Calculated properties

With M11-L, we obtain for SrCuAgSiSSe3 (P1) a theoretical band gap of 1.37 eV.
With r2SCAN, we obtain for MnCuZn6 (P4/mmm, tetragonal) ((001) in-plane biaxial strain of +2%, no out-of-plane cell relaxation) a total magnetic moment per atom of 0.44 μ_B/atom.